* monoclinic tungsten dioxide: revPBE+D3 cell length a 5.583 angstrom, b lattice parameter 4.925 angstrom, unit-cell edge length c 5.680 angstrom, β angle 120.77 ° [measured: a = 4.86, c = 2.77 Å (distorted rutile, rutile-type subcell of distorted structure, on the paper's own axes)]